Calculated properties

Crystal; Symmetry; System; Functional; Mean density of states in a window of roughly ±0.4 eV centred on EF [states/eV per atom]
Ta6W5Al; Immm; -; r2SCAN; 0.663
RhScLaSi2; I-4m2; -; vdW-DF-cx; 0.442
SnCdS2; P4/mmm; indium-on-tin substitution (In_{Sn}), 1 in every 8 substituted; SCAN; 0.149
Y2Cu4AlGe3; C222; Zn substituting for Ge (5-fold site), 1 in 9; HSE06; 0.265